DFT results

According to r²SCAN+rVV10, Sc2CI (No. 194) (face: (0 0 1)) has a weighted surface energy of the Wulff shape of 0.81 J m⁻², an area fraction of the dominant facet family in the Wulff shape of 42 %, a flatness of the equilibrium crystal shape of 2.15, an elongation of the equilibrium crystal shape of 1, a Wulff shape sphericity Ψ of 0.86 and a formation energy of a 5 nm nanoparticle of -0.802 eV per atom.
According to r²SCAN, Zn4Er3Si4 (No. 164) has a weighted surface energy of the Wulff shape of 1.01 J m⁻², an area fraction of the dominant facet family in the Wulff shape of 37 %, a flatness of the equilibrium crystal shape of 1.72, an elongation of the equilibrium crystal shape of 1, a Wulff shape sphericity Ψ of 0.87 and a formation energy of a 5 nm nanoparticle of -0.374 eV per atom.
At the r²SCAN level, Cd3Co3Sc4 (No. 123) shows a weighted surface energy of the Wulff shape of 1.24 J m⁻², an area fraction of the dominant facet family in the Wulff shape of 37 %, a flatness of the equilibrium crystal shape of 1.58, an elongation of the equilibrium crystal shape of 1 and a formation energy of a 5 nm nanoparticle of -0.090 eV per atom.
According to r²SCAN+rVV10, Mo7Tc2Pb (Cmcm) has a weighted surface energy of the Wulff shape of 0.88 J m⁻², an area fraction of the dominant facet family in the Wulff shape of 79 %, a flatness of the equilibrium crystal shape of 6.91, an elongation of the equilibrium crystal shape of 1, a Wulff shape sphericity Ψ of 0.52 and a formation energy of a 5 nm nanoparticle of 0.263 eV per atom.
According to r²SCAN+rVV10, potassium metagallate (KGaO2) (No. 122) (face: (0 0 1)) has a weighted surface energy of the Wulff shape of 1.18 J m⁻², an area fraction of the dominant facet family in the Wulff shape of 47 %, a flatness of the equilibrium crystal shape of 1, an elongation of the equilibrium crystal shape of 1.03, a Wulff shape sphericity Ψ of 0.95 and a formation energy of a 5 nm nanoparticle of -1.952 eV per atom.
At the GGA-PBEsol level, barium zincate (BaZnO2) (No. 152) shows a weighted surface energy of the Wulff shape of 0.84 J m⁻², an area fraction of the dominant facet family in the Wulff shape of 33 %, a flatness of the equilibrium crystal shape of 1.14, an elongation of the equilibrium crystal shape of 1, a Wulff shape sphericity Ψ of 0.96 and a formation energy of a 5 nm nanoparticle of -1.995 eV per atom.
At the r²SCAN level, lithium tungstate (Li2WO4) (No. 2) shows a weighted surface energy of the Wulff shape of 0.35 J m⁻², an area fraction of the dominant facet family in the Wulff shape of 33 %, a flatness of the equilibrium crystal shape of 1.4, an elongation of the equilibrium crystal shape of 1.44, a Wulff shape sphericity Ψ of 0.85 and a formation energy of a 5 nm nanoparticle of -2.359 eV per atom.
According to r²SCAN, brannerite-type zinc metavanadate has a weighted surface energy of the Wulff shape of 0.60 J m⁻², an area fraction of the dominant facet family in the Wulff shape of 31 %, a flatness of the equilibrium crystal shape of 1.15, an elongation of the equilibrium crystal shape of 1.17, a Wulff shape sphericity Ψ of 0.88 and a formation energy of a 5 nm nanoparticle of -2.273 eV per atom.
According to r²SCAN, dysprosium oxide (Dy2O3) (No. 167) has a weighted surface energy of the Wulff shape of 1.35 J m⁻², an area fraction of the dominant facet family in the Wulff shape of 54 %, a flatness of the equilibrium crystal shape of 1, an elongation of the equilibrium crystal shape of 1.04, a Wulff shape sphericity Ψ of 0.93 and a formation energy of a 5 nm nanoparticle of -3.705 eV per atom.
According to r²SCAN, Bi18Zr27Cs2N18 (No. 156) has a weighted surface energy of the Wulff shape of 0.26 J m⁻², an area fraction of the dominant facet family in the Wulff shape of 68 %, a flatness of the equilibrium crystal shape of 4.49, an elongation of the equilibrium crystal shape of 1 and a formation energy of a 5 nm nanoparticle of -1.117 eV per atom.
According to r²SCAN, IrSi2 (No. 12) has a weighted surface energy of the Wulff shape of 1.10 J m⁻², an area fraction of the dominant facet family in the Wulff shape of 48 %, a flatness of the equilibrium crystal shape of 1.05, an elongation of the equilibrium crystal shape of 1.07, a Wulff shape sphericity Ψ of 0.86 and a formation energy of a 5 nm nanoparticle of -0.409 eV per atom.
At the r²SCAN+rVV10 level, PbBe4Hf12Si8Te4 (No. 12) shows a weighted surface energy of the Wulff shape of 0.55 J m⁻², an area fraction of the dominant facet family in the Wulff shape of 76 %, a flatness of the equilibrium crystal shape of 6.02, an elongation of the equilibrium crystal shape of 1.05, a Wulff shape sphericity Ψ of 0.55 and a formation energy of a 5 nm nanoparticle of -0.608 eV per atom.